Calculated properties

Calculations on tetragonal ZnLa3N [P4/mmm] with HSE06 hybrid DFT yield a density of states within about 0.4 eV of the Fermi level of 0.714 states/eV per atom.

With PET-OMat-S (machine-learned potential), we obtain for triclinic CuYNa2I5Br [P1] a volume of 38.3 Å³ per atom.

Calculations on rhombohedral TaAg7O6 [R3] with OFR2 yield a volume of 15.5 Å³ per atom.

Calculations on triclinic Bi2Sb4O8S [P-1] with DFT-LDA yield a calculated band gap of 1.39 eV.

With PET-OMAD-S (machine-learned potential), we obtain for triclinic Ga2BeTe3Se [P1] a volume of 26.3 Å³ per atom.

Calculations on orthorhombic MoV2Nb2Ta [Cmmm] with MACE-MPA-0 (machine-learned potential) (remark: without LO-TO splitting) yield a top optical phonon of 200 cm⁻¹.

With HSE06 hybrid DFT, we obtain for trigonal CaRbSbCl6 [P312] a volume of 34.9 Å³ per atom.

Calculations on Hf3Al4B2 [R32] with OFR2 yield a volume of 15.0 Å³ per atom.

Calculations on orthorhombic Ti2WHfC4 [Pmmm] with optB88-vdW yield a density of states within about 0.2 eV of the Fermi level of 0.342 states/eV per atom.

Calculations on rhombohedral ordered Si0.5Ge0.25Sn0.25 [R3m] with HSE12s yield a calculated band gap of 0.41 eV.

Calculations on trigonal NiSrSeO6 [P312] (at 4 GPa) with DFT (PBEsol) (remark: doubtful) yield a mean electronic relative permittivity of 5.941 and a long-wavelength refractive index (mean over directions) of 2.438.

With r2SCAN meta-GGA, we obtain for triclinic AlSb3Nb4O16 [P1] a static permittivity of 24.8.